Simulation summary

According to r2SCAN, CuReO₄Cl (space group Pmmn) has a heat of formation of -1.36 eV/atom.
At the r2SCAN level, V₂CoH₆ (space group Immm) shows a heat of formation of -0.14 eV/atom.
According to r2SCAN, ReP2O7 (space group R-3) has a heat of formation of -2.07 eV/atom.
According to r2SCAN, EuB₂O₃F₂ (space group P321) has a heat of formation of -3.10 eV/atom.